Computed values

According to GGA-PBEsol, a neutral Au interstitial in CaPt4Au8 (C2/m) (26-atom cell) has an average DOS within approximately ±0.4 eV of the Fermi level of 0.438 states/eV per atom.
According to HISS+SOC, the (10-10) TiNbSi surface (P-62m) (d_slab = 11.7 Å) has an E_vac − EF of 4.01 eV.
According to PET-MAD-S 1.6 (machine-learned potential), Ca substituting for Nb in NbIr (P4/mmm) (1 in 16) has a ΔE_sub of 1.46 eV.
At the r2SCAN+rVV10 level, tetragonal BiOBr shows a calculated band gap Eg of 2.61 eV. In the lab, it shows an optical gap of 2.84 eV (Tauc plot).